Calculated properties

β-Si3N4(0001) (6.0 NH2/nm², 6.0 NH/nm²), C atom (in C10H24MoN3; bonded to N and 3 C; one of 2 alike) of the adsorbed product of the step N-H* + Mo(NtBu)2(NMe2)2 → N-Mo(NtBu)2(NMe2)* + HNMe2, coverage 0.67 per nm²; r²SCAN+rVV10 (remark: the product may have lower forms); C–N bond length 1.45 Å; internuclear distance of the carbon-carbon bond 1.53 Å; height z (z = 0 at the top heavy atom of the adsorbate-free surface) 3.4 Å
Ru deposition on the (0001) face of Ru via thermal ALD half-cycles of Ru(acac)3 and (CH3)3CNH2, doses: 10 Pa for 2 s then 100 Pa for 10 s, with 5 s purges, acac: acetylacetonate; a mean-field microkinetic model on rev-vdW-DF2 (worse than guessing on published processes) (remark: this model missed its lab check; the model has no sink for the precursor's carbon, so any that stays limits growth; no growth of Ru, with solid C favoured; that may be false, as this functional puts deposition too far uphill); net Ru gain per ALD cycle at a substrate temperature of 200 °C 0.00 atoms/nm²; net Ru gain per ALD cycle at a substrate temperature of 300 °C 0.00 atoms/nm²; net Ru gain per ALD cycle at a substrate temperature of 400 °C 0.00 atoms/nm²
InGaZnO4 (P2/m), interstitial O next to interstitial O, with its cations ordered, in its lowest form at each charge; DFT-HSE06 (remark: not checked against measurements); change in defect formation energy at -1.5% volumetric strain under hydrostatic deformation, charge state -2, Fermi level at the VBM 252 meV; change in defect formation energy at +1.5% volumetric strain under hydrostatic deformation, charge state -2, Fermi level at the VBM -254 meV; formation energy at -2% (001) biaxial strain relative to the unstrained crystal, charge state -2, Fermi level at the valence band maximum 606 meV; formation energy at +2% (001) biaxial strain relative to the unstrained crystal, charge state -2, Fermi level at the valence band maximum -638 meV; strain-induced shift in formation energy for charge state q = -2 with EF at the valence band maximum, uniaxial stress along [100], ε = -1% 101 meV; strain-induced shift in formation energy for charge state q = -2 with EF at the valence band maximum, uniaxial stress along [100], ε = +1% -101 meV
CBrI2 + I⁻ channel of DEA to gaseous CBrI3; r²SCAN-D4//ωB97X-D3(BJ) (remark: not checked against measurements); 0 K thermochemical limit for the reaction -1.64 eV
NbSi2 (P6222), Ni on Nb's site; DFT-r2SCAN (remark: not checked against measurements); formation energy above that of the most favorable Ni site, at the Nb-rich extreme where the formation energy of a native defect falls to zero 3.63 eV; formation energy above that of the most favorable Ni site, at the Si-rich extreme where the formation energy of a native defect falls to zero 0.00 eV; relative formation energy of Ni (most stable site = 0) at chemical potentials midway between the two limits 0.22 eV
gaseous GeHF2, name: difluorogermyl radical; r²SCAN-D4//ωB97X-D3(BJ) (remark: not checked against measurements); vertical IP 10.24 eV; adiabatic ionization energy 9.09 eV; vertical EA 1.82 eV; adiabatic electron affinity (EA_a) 2.50 eV; vertical detachment energy (VDE) of the anion 2.92 eV
m-hafnium oxide, W_{Hf} center, charge -2, spin 1, about C1 symmetry, nucleus: Hf with 7 O at 2.01 to 2.27 Å, 3.19 Å from the atom with the most spin; r²SCAN on HSE06 geometries (remark: hardly checked against measurements for such a metal; this charge is never the stable one; the isotropic part lacks core polarization); ¹⁷⁷Hf isotropic hyperfine parameter a_iso 10.6 MHz; ¹⁷⁷Hf anisotropic hyperfine parameter b (A∥ = a + 2b) 0.26 MHz
HfO2 on GaAs(110), Hf atom (bonded to 5 O at 1.89 to 2.23 Å; 1.4 Å into the amorphous HfO2 from the interface) in a stack; r²SCAN ΔSCF on HSE06 geometries (remark: atoms' shifts narrowly missed their lab check; one small model of the interface; the frozen core made Hf's shifts 21% too large in test molecules); Hf 4f binding energy shift relative to the average inside the amorphous HfO2 -0.83 eV
gas-phase reaction Ni(PMe3)4 → Ni(PMe3)3 + PMe3; a collision-limit estimate on PBE0-D3(BJ) (remark: not checked against measurements); log10 k∞ (s⁻¹), upper bound, 200 °C 5.4; log10 k∞ (s⁻¹), upper bound, 300 °C 8.3; log10 k∞ (s⁻¹), upper bound, 400 °C 10.3
bare GaN(10-10) surface, surface Ga atom (bonded to 3 N, and to O of the adsorbate; 0.1 Å above the adsorbate-free surface's top heavy atom) beside reacted EtOH (split into C2H5O (on Ga) and H (on N)), coverage 1.01 per nm²; PBEsol ΔSCF on r²SCAN+rVV10 geometries (remark: its lab check passed, but had no case like this; its calibration, in a metal, may not carry over; other products may be lower); Ga 2p3/2 core-level binding energy (CLBE, from the surface's pre-adsorption vacuum level, aligned to one measured peak) 1121.65 eV
RuF5* → RuF4* + F* on the Al-terminated RuAl(100) surface; rev-vdW-DF2 (remark: it probably has a faster way to split); stretched Ru-F bond length in the TS geometry (bond breaking) 2.79 Å; magnitude of the imaginary vibrational wavenumber at the saddle point, slab kept rigid 184 cm⁻¹; net atomic Bader charges summed over the adsorbate in the transition state -3.33 e; zero-point energy correction to the forward activation energy -0.04 eV
cubic AlPd (P2_13, No. 198), V_{Pd} center; LAK + defect scattering theory (remark: not checked against measurements); specific residual resistivity (dilute limit) 11.8 μΩ cm per at.%
OH⁻-mediated Si–N bond breaking in the Si(OH)3-NH2 cluster model of silicon nitride in water, 4 further explicit waters, etchant at 1 mol/L, an alternative to the lowest path found, associative path; LC-ωPBE-D3(BJ)/SMD//B3LYP-D4 (remark: this method missed its lab check; ωB97M-V's Si-N barriers are far below those from measured etch rates); Gibbs energy of activation at 25 °C taken as the largest increase from the reactants or any preceding minimum 52.6 kJ/mol
the transition state for diffusion of H into the Si-terminated tetragonal WSi2(112) surface, the most weakly bound atom of an adsorbed layer of 9.7 H atoms/nm² (8 per cell), with the others left on the surface, between its most stable site up to 2.15 Å deep and that 2.15 to 4.3 Å deep; rev-vdW-DF2; height of H relative to the top atomic plane of the clean surface -3.28 Å; distance from the hydrogen atom to its nearest tungsten neighbor 1.75 Å; distance from the hydrogen atom to its nearest silicon neighbor 1.79 Å; distance d_H–H to the nearest neighbouring H of the overlayer 4.50 Å; q_Bader(H) -0.56 e
a-InZnO (In:Zn = 1:1), O atom (neighbours Zn at 1.94 Å (which has 4 O), In at 2.13 Å (6 O), In at 2.14 Å (6 O), Zn at 2.18 Å (5 O)), defect-free, quenched sample 2, 1 eV broadening, energy scale calibrated to ZnO's measured peak; LAK with a full core hole on r²SCAN geometries (remark: such values missed their lab check; a learned potential made the glass); O K-edge absorption threshold (taken at a cross-section of 0.25 Mb) 531.38 eV; normalized first moment of the O K-edge XAS spectrum over 528–548 eV 538.21 eV; energy position of peak 1 of 2 in the O K-edge X-ray absorption near-edge structure 533.0 eV; O K-edge absorption peak energy (2nd of 2 peaks) 538.2 eV
the reaction SiFCH3* → SiCH3* + F* on Si-terminated Mo3Si(110); harmonic transition-state theory on r²SCAN+rVV10//rev-vdW-DF2 (remark: the same calculation in rev-vdW-DF2 missed its lab check on barriers); log10 of the forward rate constant in s⁻¹ at 200 °C 7.0; log10 of the forward rate constant in s⁻¹ at 300 °C 7.9; log10 of the forward rate constant in s⁻¹ at 400 °C 8.6; log10 of the reverse rate constant in s⁻¹ at 300 °C, per site at unit coverages 6.8